| Compound | Space group | Method | Aggregate compressional wave velocity VP [km/s] | Shear sound speed (polycrystalline) [km/s] | Elastic-constant Debye temperature TD [K] |
|---|---|---|---|---|---|
| Mg3PCl3 | Pm-3m | PET-OMat-S (machine-learned potential) | 6.486 | 3.844 | 462.7 |